Calculated properties

ordered Ge0.5Si2.5C (11-20) (space group P3m1, no. 156), 8.4 Å thick
functional: WC
remark: doubtful: it includes the strain energy of another functional's geometry
specific surface energy: 0.67 J m-2

BiSiTe3 (space group R-3, no. 148), 2D sheet, 2-layer slab
functional: r²SCAN+D3(BJ)
electron effective mass m*: 0.13 m_e